Q: What does r2SCAN give for Sc2GeSe [No. 166]?
A: The ρ is 4.80 g/cm^3, the ΔE vs. competing phases is 2 meV atom⁻¹, the E_coh is 5.04 eV atom⁻¹ and the electronic density of states at the Fermi level N(EF) is 0.15 per eV per atom.

Q: What does r2SCAN give for Ca15Pd(O2)16 [No. 139]?
A: The ρ is 3.50 g/cm^3, the ΔE vs. competing phases is 158 meV atom⁻¹ and the E_coh is 4.54 eV atom⁻¹.

Q: What does r2SCAN give for LaAg7Al6O14 [No. 148]?
A: The ρ is 6.34 g/cm^3 and the E_coh is 5.14 eV atom⁻¹.

Q: What does r2SCAN give for Pa3HfCu2Au6 [P6/mmm]?
A: The ρ is 15.47 g/cm^3, the ΔE vs. competing phases is 81 meV atom⁻¹, the E_coh is 4.90 eV atom⁻¹ and the electronic density of states at the Fermi level N(EF) is 0.50 per eV per atom.

Task: estimate the r2SCAN result for Sr2HfGeO6 [No. 225].
Answer: ρ 7.04 g/cm^3, ΔE vs. competing phases 8 meV atom⁻¹ and E_coh 6.17 eV atom⁻¹

Q: What does r2SCAN+rVV10 give for NaSr2Ni2Zn [No. 164]?
A: The ρ is 3.64 g/cm^3, the E_coh is 2.85 eV atom⁻¹ and the electronic density of states at the Fermi level N(EF) is 0.717 per eV per atom.

Task: estimate the r2SCAN result for Sc4Rh3 [No. 65] (spin polarization neglected).
Answer: ρ 6.22 g/cm^3, E_coh 5.48 eV atom⁻¹ and electronic density of states at the Fermi level N(EF) 0.626 per eV per atom

Task: estimate the optB86b-vdW result for InGaTe2 [P-6m2].
Answer: ρ 5.49 g/cm^3 and ΔE vs. competing phases 15 meV atom⁻¹

Task: estimate the r2SCAN result for K2HgO2 [I4/mmm].
Answer: ρ 4.87 g/cm^3, ΔE vs. competing phases -224 meV atom⁻¹ and E_coh 2.77 eV atom⁻¹

Q: What does r2SCAN give for Mn2Rh4GaBi2 [Cmcm]?
A: The ρ is 9.51 g/cm^3, the E_coh is 4.25 eV atom⁻¹ and the electronic density of states at the Fermi level N(EF) is 0.472 per eV per atom.

Q: What does r2SCAN+rVV10 give for Pb13TcS14 [No. 148]?
A: The ρ is 7.53 g/cm^3, the ΔE vs. competing phases is 81 meV atom⁻¹, the E_coh is 3.78 eV atom⁻¹ and the electronic density of states at the Fermi level N(EF) is 0.21 per eV per atom.

Task: estimate the r2SCAN result for Ti12SiO4N12 [No. 217].
Answer: ρ 4.78 g/cm^3, ΔE vs. competing phases 59 meV atom⁻¹, E_coh 6.57 eV atom⁻¹ and electronic density of states at the Fermi level N(EF) 0.23 per eV per atom